Calculated properties

| formula | symmetry | case | method | ΔE_f [eV/atom] |
|---|---|---|---|---|
| Zn16ZrSi7O32 | I-4 | - | r²SCANh | -2.3 |
| orthorhombic Sr₂Pr₂NiCrO₈ | Amm2 | - | r²SCAN+rVV10 | -2.9 |
| orthorhombic NbFeAl | Cmcm | - | DFT-r2SCAN | -0.3 |
| Sr₂MnSi₂O₇ melilite | - | - | r²SCAN+U+rVV10 | -3.1 |
| monoclinic Fe₂Al₃ | Cm | spin-restricted | DFT-r2SCAN | -0.1 |
| tetragonal Nd₂BeSb₄ | P4̄m2 | - | r²SCAN+rVV10 | -0.8 |
| GeSiO4 | I-4 | - | DFT-HSE06 | -2.3 |
| Bi3Nb12SbO36 | Cm | - | r²SCANh | -2.6 |
| triclinic MnZr₁₅O₃₂ | P1 | - | PBE0 | -3.4 |
| cubic LuZrRu₂ | Fm3̄m | - | DFT-r2SCAN | -0.6 |
| trigonal Nb₂CH₂ | P3̄m1 | - | DFT-PBEsol | -0.5 |
| monoclinic W₁₅FeB₁₆ | C2 | - | DFT-r2SCAN | -0.4 |
| Ba2Ag2Se3 | R-3m | - | r²SCAN+rVV10 | -1.4 |
| monoclinic Sc₆As₂S | C2/m | - | r²SCAN+rVV10 | -1.2 |
| rhombohedral Sr₂Mg₂Ga₁₅ | R3̄m | - | DFT-r2SCAN | -0.2 |
| monoclinic FeSbTe | P2₁/c | - | DFT-r2SCAN | 0.0 |
| K2Pb2O3 | I213 | - | r²SCAN+rVV10 | -1.4 |
| Ti16AlSi31 | C2 | - | DFT-r2SCAN | -0.5 |
| tetragonal PtZnGa | P4₂/mmc | - | MS2 | -0.5 |
| orthorhombic Nb₃GaN | Cmcm | - | DFT-r2SCAN | -0.8 |
| YMoB4 | Pbam | - | DFT-r2SCAN | -0.7 |
| AlAsSe3 | Cmc21 | - | r²SCAN+rVV10 | -0.5 |
| cubic In₃AlP₄ | P4̄3m | - | r²SCAN+rVV10 | -0.4 |
| monoclinic W₃Ru₅B₂ | P2/m | spin-restricted | DFT-r2SCAN | -0.1 |